Calculated properties

Sc3InAlN5 (R3m), +2% uniaxial strain along [1-100] by DFT-PBE => hole mass (harmonic mean over directions) 0.629 m_e, energy relative to the unstrained cell 4.005 meV/atom, uniaxial stress, positive in tension 5.747 GPa